With r²SCAN, we obtain for V_O defect in the interface region of SiO2 on Si(110) (2.4 Å into the amorphous SiO2 from interface 1, at a site bonded to 2 Si) (remark: one site in one model; a metastable level in HSE06; not converged with the cell's size; the same calculation in HSE06 missed its lab check) an ε(+2/+1) − E_VBM, Si of 0.09 eV. With TASK, we obtain for a Si vacancy with added H near the interface of Si3N4 on Si(001) (1.2 Å into the Si from interface 1) (remark: one site in one model; one charge is only metastable; the same calculation in HSE06 missed its lab check) an ε(-2/-3) − E_VBM, Si of 2.20 eV. With HSE06, we obtain for interstitial oxygen near the interface between HfO2 and Si(001) (0.5 Å into the amorphous HfO2 from interface 1, the upper (001) face of Si against HfO2, bonded to 1 Hf + 2 Si at charge 0, bonded to 1 Hf + 1 Si at charge -2) (remark: one site in one model; one charge is only metastable; includes a wider rearrangement of the stack; the defect moves or rebonds away from this site; not converged with the cell's size; this method missed its lab check) an ε(0/-2) − E_VBM, Si of 1.67 eV, a (0/-2) charge transition level below the CBM of Si of -0.54 eV, a (0/-2) charge transition level above the VBM of amorphous HfO2 of 3.86 eV and an EC − Et (0/-2, a-HfO2) of 1.70 eV. Calculations on a single Si vacancy in the near-interface region of Al2O3 on (001)-oriented Si (4.6 Å into the Si from interface 2, the lower (001) face of Si against Al2O3, at a site bonded to 4 Si) with TASK (remark: one site in one model; one charge is only metastable; the same calculation in HSE06 missed its lab check) yield an ε(+2/+1) − E_VBM, Si of -0.57 eV and an ε(+1/0) − E_VBM, Si of -0.35 eV.